Computed values

| Crystal | Space group | Theory | Result |
|---|---|---|---|
| Si₂BAs | I4̄2d | DFT-r2SCAN | single-axis rms displacement u_rms (Si, 298 K) 0.067 Å; single-axis rms displacement u_rms (B, 298 K) 0.070 Å; single-axis rms displacement u_rms (As, 298 K) 0.064 Å |
| BaMn(SO4)2 | R-3 | r2SCAN+U | single-axis rms displacement u_rms (Ba, 298 K) 0.098 Å; single-axis rms displacement u_rms (Mn, 298 K) 0.092 Å; single-axis rms displacement u_rms (S, 298 K) 0.083 Å; single-axis rms displacement u_rms (O, 298 K) 0.109 Å |
| Na₃BaSr₂Sb₃ | Amm2 | r2SCAN+rVV10 | single-axis rms displacement u_rms (Na, 298 K) 0.135 Å; single-axis rms displacement u_rms (Ba, 298 K) 0.112 Å; single-axis rms displacement u_rms (Sr, 298 K) 0.114 Å; single-axis rms displacement u_rms (Sb, 298 K) 0.105 Å |
| CuMnO3 | P-1 | r2SCAN+U | single-axis rms displacement u_rms (Cu, 298 K) 0.071 Å; single-axis rms displacement u_rms (Mn, 298 K) 0.056 Å; single-axis rms displacement u_rms (O, 298 K) 0.070 Å |
| ZnIrAsO₆ | P3̄1c | DFT-r2SCAN | single-axis rms displacement u_rms (Zn, 298 K) 0.084 Å; single-axis rms displacement u_rms (Ir, 298 K) 0.056 Å; single-axis rms displacement u_rms (As, 298 K) 0.065 Å; single-axis rms displacement u_rms (O, 298 K) 0.073 Å |
| Zn₂NiSeO₆ | C2/c | r2SCAN+U | single-axis rms displacement u_rms (Zn, 298 K) 0.079 Å; single-axis rms displacement u_rms (Ni, 298 K) 0.068 Å; single-axis rms displacement u_rms (Se, 298 K) 0.058 Å; single-axis rms displacement u_rms (O, 298 K) 0.079 Å |
| ScO2 | C2/m | DFT-r2SCAN | single-axis rms displacement u_rms (Sc, 298 K) 0.059 Å; single-axis rms displacement u_rms (O, 298 K) 0.068 Å |
| Cu₂CdSiTe₂S₂ | C2 | DFT-r2SCAN | single-axis rms displacement u_rms (Cu, 298 K) 0.132 Å; single-axis rms displacement u_rms (Cd, 298 K) 0.128 Å; single-axis rms displacement u_rms (Si, 298 K) 0.093 Å; single-axis rms displacement u_rms (Te, 298 K) 0.101 Å; single-axis rms displacement u_rms (S, 298 K) 0.101 Å |
| La₃OsO₇ | Cmcm | DFT-r2SCAN | single-axis rms displacement u_rms (La, 298 K) 0.081 Å; single-axis rms displacement u_rms (Os, 298 K) 0.056 Å; single-axis rms displacement u_rms (O, 298 K) 0.096 Å |
| Pd₅Se₈ | F4̄3m | DFT-r2SCAN | single-axis rms displacement u_rms (Pd, 298 K) 0.101 Å; single-axis rms displacement u_rms (Se, 298 K) 0.107 Å |
| CaMnO₃ | Pnma | r2SCAN+U | single-axis rms displacement u_rms (Ca, 298 K) 0.075 Å; single-axis rms displacement u_rms (Mn, 298 K) 0.051 Å; single-axis rms displacement u_rms (O, 298 K) 0.074 Å |
| HfSnO₄ | I4̄m2 | DFT-r2SCAN | single-axis rms displacement u_rms (Hf, 298 K) 0.060 Å; single-axis rms displacement u_rms (Sn, 298 K) 0.060 Å; single-axis rms displacement u_rms (O, 298 K) 0.085 Å |
| La3CuO6 | P2/m | DFT-r2SCAN | single-axis rms displacement u_rms (La, 298 K) 0.071 Å; single-axis rms displacement u_rms (Cu, 298 K) 0.067 Å; single-axis rms displacement u_rms (O, 298 K) 0.087 Å |
| K₂NaCo(NO₂)₆ | Fm3̄ | r2SCAN+U | single-axis rms displacement u_rms (K, 298 K) 0.147 Å; single-axis rms displacement u_rms (Na, 298 K) 0.165 Å; single-axis rms displacement u_rms (Co, 298 K) 0.093 Å; single-axis rms displacement u_rms (N, 298 K) 0.109 Å; single-axis rms displacement u_rms (O, 298 K) 0.142 Å |
| MgTiSiO₅ | Cc | DFT-r2SCAN | single-axis rms displacement u_rms (Mg, 298 K) 0.091 Å; single-axis rms displacement u_rms (Ti, 298 K) 0.070 Å; single-axis rms displacement u_rms (Si, 298 K) 0.062 Å; single-axis rms displacement u_rms (O, 298 K) 0.084 Å |
| strontium vanadate chlorapatite (Sr₅V₃O₁₂Cl) | - | DFT-r2SCAN | single-axis rms displacement u_rms (Sr, 298 K) 0.097 Å; single-axis rms displacement u_rms (V, 298 K) 0.081 Å; single-axis rms displacement u_rms (O, 298 K) 0.120 Å; single-axis rms displacement u_rms (Cl, 298 K) 0.127 Å |